Calculated properties

Formula, Symmetry, Case, Method, Remark, Result
wurtzite GaN, "P6₃mc, #186", "complex of a B-on-Ga substitution and a Be-on-Ga substitution, charge 0, Cs symmetry, local vibrational mode: the 6th highest of 11, in a phonon gap", DFT (r2SCAN), "its lab check passed, but had no case like this", harmonic wavenumber 454 cm^-1; harmonic frequency ω with nitrogen-15 substituted for one nitrogen-14 atom at a distance of 1.69 Å from the defect's beryllium 449 cm^-1
bare α-Al2O3(0001), -, "band of the antisymmetric C-H stretch of CH3 bonded to Si (5 modes per cell) at the reacting site after the step SiMe3Cl → SiMe3* + Cl*, 1.4 nm² cell", DFT-PBEsol, "other bonds also changed, which the equation doesn't show; the product may have lower forms", average length of the stretching bonds 1.103 angstrom
amorphous In-Ga-Zn-O (In:Ga:Zn = 3:2:1), -, "O atom (bonded to 3 In and 1 Ga at 1.94 to 2.22 Å), defect-free, melt-quenched sample 5", r2SCAN with semicore states, such values missed their lab check; a learned potential made the glass, nuclear quadrupole coupling constant C_Q of ¹⁷O 2.69 MHz
diffusion of the pair of substitutional Si and a vacancy on Al sites along the Σ5 (310)[001] symmetric tilt grain boundary in CsCl-type RhAl, -, -, DFT-PBEsol, not checked against measurements, "migration activation energy Ea,m parallel to [001] 1.32 eV; migration activation energy Ea,m parallel to [1-30] 3.55 eV; excess migration barrier over bulk for the easiest direction -0.95 eV; migration barrier in the easiest direction minus the bulk's, plus the segregation energy -1.63 eV"
F on O's site in amorphous In-Ga-Zn oxide (In:Ga:Zn = 2:1:3), -, "at an O site originally bonded to Ga at 1.87 Å, Zn at 1.97 Å, Zn at 2.02 Å, Zn at 2.20 Å", HSE06 (relaxed in HSE06), a learned potential made the glass; not checked against measurements; one site in one model, "Fermi level, counted upwards from the conduction band minimum, at which the ion takes two electrons and parts into a neutral O vacancy and a distant ion (charge +1) 0.93 eV"
amorphous In-Ga-Zn-O (In:Ga:Zn = 1:1:2), -, "Ga atom (bonded to 4 O; 3.07 Å from the defect) at an O vacancy with one H 2.1 Å away (charge -1; as H on metal; the missing O was bonded to 2 Ga and 1 Zn; the metals nearest to the vacant site are Ga at 1.4 Å, Ga at 1.4 Å, Zn at 2.1 Å, In at 3.1 Å and Zn at 3.1 Å)", DFT (r2SCAN), "such values missed their lab check; a learned potential made the glass; metals trap two of the electrons, and in HSE06 such forms are almost never as stable as charge +1; the sign means little, as η is near 1", C_Q(⁷¹Ga) 12.7 MHz; electric-field-gradient (EFG) asymmetry η 0.99
gaseous Pd(PF3)2, -, name: bis(trifluorophosphine)palladium, G0W0@ωB97X-D3(BJ)//ωB97X-D3(BJ), not checked against measurements, "vertical ionization energy from occupied level 13 (counted from the HOMO, degenerate levels as one) 38.4 eV; vertical ionization energy from occupied level 14 (counted from the HOMO, degenerate levels as one) 39.8 eV"
cubic Mo₃Si, "Pm-3n, #223", "Cl bound to the Si vacancy, vacancy creation plus Cl insertion beside 12 Mo, HCl dissociating to supply Cl and give off H₂, removed Si at the pure element's chemical potential", DFT (r2SCAN), not checked against measurements, dissolution energy neglecting zero-point vibrations 6.11 eV; E_sol (with ZPE) 6.09 eV
β-Ga2O3, C2/m, "Co on Ga's site, on the Ga site with 6 O neighbours at a mean 2.00 Å, net spin 0 μB at charge 0 and 1 μB at charge -1, in a metastable form at charge -1", hybrid DFT (HSE06), the spin is unsure; a lower electronic state was found; the host also self-traps holes; such values missed their lab check, "PL FWHM (0 K, hole capture, initial charge -1) 0.63 eV"
monoclinic HfO₂, -, "complex of a C-on-O substitution and a Sc-on-Hf substitution, most stable geometry for each charge state", hybrid DFT (HSE06), the supercell may bias an open shell's anisotropy; not checked against measurements, "lowest eigenvalue of the elastic dipole tensor in charge state +2, with the Fermi level at the VBM (positive for lattice expansion) -7.1 eV; intermediate principal component of the defect elastic dipole in charge state +2, Fermi energy at the valence-band maximum, positive for a defect that expands the host 0.6 eV; largest elastic dipole eigenvalue at charge +2, Fermi energy at the valence-band maximum (positive if the lattice expands) 3.8 eV"
"(100) surface of Si₀.₅Ge₀.₅ whose dimers each carry OH on silicon and H on germanium, on alternate sides of the row", -, "etch step (*Ge)2(*GeH)Si(OH) + HBr(g) → (*Ge)(*GeH)SiBr(OH) + *GeH (HBr breaking the Si-Ge back bond), reacting Si: initial d(Si-O) = 1.66 Å, d(Si-Ge) = 2.39, 2.39, 2.46 Å, 2.39 Å bond broken, 1.22 nm² supercell", r2SCAN+rVV10, this method missed its lab check on barriers; one random arrangement of the alloy, activation energy from the adsorbed state 0.75 eV; transition-state energy relative to the separated reactants 0.27 eV; reverse activation barrier 0.53 eV; effective barrier (largest energy rise from an earlier to a later state along the pathway) 0.75 eV
zinc-blende GaAs, -, "complex of a Si-on-As substitution and a Si-on-As substitution, charge -1, spin 1/2, about C2v symmetry, nucleus: As with 4 Ga at 2.45 to 2.46 Å, 8.05 Å from the atom with the most spin, mean of 2 alike", PBEsol on HSE06 geometries, probably depends on the cell's size; the isotropic part lacks core polarization; in a test radical the isotropic part was over 25% off the all-electron value, Fermi contact hyperfine constant of ⁷⁵As 1.46 MHz; ⁷⁵As anisotropic hyperfine constant b (A∥ = a + 2b) 7.99 MHz
amorphous InGaZnO₄ with a surface OH density of 6.9 nm⁻², -, "reaction OH* + EtSH → SEt* + H2O (surface group's replacement), 1.16 nm² surface cell", transition-state theory on rev-vdW-DF2//r2SCAN+rVV10, not checked against measurements; one patch of a glass that a learned potential made, common logarithm of the rate coefficient in s⁻¹ for reaction from the adsorbed state at T = 400 °C 10.8
β-Si₃N₄(0001) surface with 6.0 NH₂/nm² and 6.0 NH/nm², -, "reaction N-H* + InCp → N-In* + CpH (first ligand exchange), 1.50 nm² surface cell", transition-state theory on HSE06-D3(BJ)//r2SCAN+rVV10, r2SCAN+rVV10 missed its lab check on barriers; the products lie above the transition state, common logarithm of the rate coefficient in s⁻¹ for reaction from the adsorbed state at T = 300 °C 2.7; common logarithm of the rate coefficient in s⁻¹ for reaction from the adsorbed state at T = 400 °C 4.1
h-BN, P63/mmc, "B on N's site, net spin 1 μB at charge -1 and 0 μB at charge -2", DFT (r2SCAN), such energies were too low in their lab check, vertical absorption energy for exciting an electron from the defect at charge -2 to the conduction band 1.82 eV; vertical emission energy for radiative hole capture at charge state -2 2.97 eV
reaction SiH2I2* → SiH2I* + I* on Si-terminated IrSi(011) (axes b < a < c) precovered with 4.4 PF3 per nm², -, 1.57 nm² surface supercell, optB88-vdW//rev-vdW-DF2, the same calculation in rev-vdW-DF2 missed its lab check on clean surfaces' barriers; it binds differently on the clean surface; the clean surface's value is doubtful, "ETS(covered) − ETS(clean), both relative to the gas phase 1.45 eV"